First-principles data

crystal; symmetry; case; functional; remark; result
CuAu-ordered InAlAs2; P-4m2; neutral As vacancy, under +2% of biaxial strain in the (001) plane, 32-atom cell; DFT (PBE); doubtful; "net spin magnetic moment per cell 0.391 Bohr magnetons; maximum local spin moment 0.033 Bohr magnetons"
Sb2Sn2O7; #227; -; BLYP; -; hole effective mass m_h* harmonically averaged over directions 2.723 m_0